r2SCAN ΔSCF on r2SCAN+rVV10 geometries gives an O atom (bonded to C; O-C 1.14 Å) of intact adsorbed Mo(CO)6 on bare TiSi₂ (001) substrate (C54 phase) (surface coverage 0.64 nm⁻²) (remark: its lab check passed, but had no case like this; the thin slab distorts; the surface is metastable, as it has a lower form; at best metastable, as a reacted form is lower) an O 1s BE (vs. EF, one-point calibration to experiment) of 532.89 eV. rev-vdW-DF2 predicts that an ordered monolayer of the silanetriol C6H8O3Si (O-H* + R-Si(OH)3 → O-Si(OH)2R* + H2O, R = phenyl) on OH-terminated 4H-SiC(0001), one OH per outermost Si atom (areal density 3.49 nm⁻², 2-molecule supercell) (remark: this kind of calculation missed its lab check; on the hexagonally stacked one of this polytype's two terraces; the silanes aren't cross-linked) has a molecular layer thickness, taken as the vertical distance from the uncoated surface's top atom to the layer's top atom, H not counted of 5.2 Å.